1. amorphous SiO2 with 4.1 OH per nm², reaction [C7H5O2]* + MoO2Cl2 → Cl* + [C7H5O2]MoO2Cl at a full inhibitor layer of benzoic acid (bound by PhCOOH + OH* → C7H5O2* + H2O; 3.4 per nm²), 1.45 nm² cell: HSE06-D3(BJ)//r2SCAN+rVV10 (remark: not checked against measurements; one patch of a glass that a learned potential made; the slab has a lower form) reaction energy (from the separated reactants to the separated products) 0.72 eV
2. aminated m-HfO$_2$(001) with 3.8 bridging NH$_2$/nm² and 3.8 bridging OH/nm², MoF6 adsorbed, 1.06 nm² cell, gas at 10 Pa: transition-state theory on ωB97M-V//r2SCAN+rVV10 (remark: not checked against measurements; includes a surface proton's move; the slab has a lower form) log10 of the equilibrium fractional coverage by the intact molecule, ignoring reactions (250 °C) -0.4
3. pristine (100) surface of TiN, reaction Y(MeCp)3 → Y(MeCp)2* + MeCp* (Y(MeCp)3 = tris(methylcyclopentadienyl)yttrium), 1.16 nm² cell, gas at 10 Pa: transition-state theory on r2SCAN+rVV10 (remark: this method missed its lab check on sticking probabilities; a higher saddle may lie on the way; crowded by its periodic images; the path was followed in a higher electronic state) log10 of the prefactor of the reaction from the adsorbed state in s⁻¹ (250 °C) 11.7
4. bare Ru(0001), reaction [C2H3O2]* + Ru(acac)2(CO)2 → [C2H3O2]Ru(acac)2(CO)* + CO (Ru(acac)2(CO)2 = bis(acetylacetonato)dicarbonylruthenium) at a full inhibitor layer of acetic acid (bound by AcOH → C2H3O2* + ½ H2; 7.6 per nm²), less one molecule per cell,, 1.57 nm² cell, gas at 10 Pa: transition-state theory on r2SCAN+rVV10 (remark: not checked against measurements; an unconfirmed saddle; the top may be a constrained point on the way into the layer; with estimated vibrations) Arrhenius activation energy of the reaction from the adsorbed state (250 °C) 2.93 eV, log10 of the prefactor of the reaction from the adsorbed state in s⁻¹ (250 °C) 11.4, log10 of the rate constant of the reaction from the adsorbed state in s⁻¹ (250 °C) -16.8, log10 of the reverse rate constant in s⁻¹ (250 °C) 2.9, log10 of the reaction probability per collision (250 °C) -27.5
5. bare Cu(111), reaction [C4H9S]* + Cu(hfac)2 → hfac* + [C4H9S]Cu(hfac) (Cu(hfac)2 = bis(hexafluoroacetylacetonato)copper) at a full inhibitor layer of butanethiol (bound by BuSH → C4H9S* + ½ H2; 6.1 per nm²), less one molecule per cell,, 1.48 nm² cell: r2SCAN+rVV10 (remark: not checked against measurements; a surface atom is drawn up, over an unknown barrier; from a constrained structure, not a true saddle) transition-state energy (relative to the separated reactants) 1.32 eV
6. (2×1) oxygen-covered W(110) surface (½ ML in threefold sites), reaction [C6H5N]H* + Ru(EtCp)2 → [C6H5N]Ru(EtCp)* + EtCpH (Ru(EtCp)2 = bis(ethylcyclopentadienyl)ruthenium) at a full inhibitor layer of aniline (bound by aniline → C6H6N* + ½ H2; 3.5 per nm²), 1.70 nm² cell: optB88-vdW//r2SCAN+rVV10 (remark: not checked against measurements; from a constrained structure, not a true saddle) transition-state energy (relative to the separated reactants) 4.85 eV, activation barrier (from the adsorbed state) 5.51 eV